Calculated properties

We ran DD-r²SCAN on a Mg-for-Hf substitution adjacent to an Y-for-Hf substitution in HZO [Pc, #7] (an ordered alloy, in its lowest form at each charge) (remark: not checked against measurements) and found that its algebraically smallest eigenvalue of P_ij, the elastic dipole tensor, in the -1 charge state with E_F at the valence-band edge (positive if the crystal expands) is -0.6 eV, its second-largest principal value of the elastic dipole tensor P_ij at q = -1 with the Fermi level at the valence band edge (positive sign for expansion) is 15.0 eV and its largest principal elastic dipole component, q = -1, Fermi level referenced to and set at the VBM (positive sign for lattice dilation) is 17.5 eV.